| Formula | Space group | Theory | Result |
|---|---|---|---|
| YLiS2 | Cm | HSE06 hybrid DFT | calculated Eg^dir 1.86 eV |
| Ir2PbSe4 | C2/m | r2SCAN+rVV10 | formation energy per atom -0.3 eV/atom |